First-principles data

compound	system	theory	remark	thermochemical reaction threshold ΔE(0 K) [eV]
dissociative electron attachment to gas-phase TiF4(py) yielding TiF4⁻ and pyridine	py: pyridine	r²SCAN-D4//ωB97X-D3(BJ)	not checked against measurements	-0.29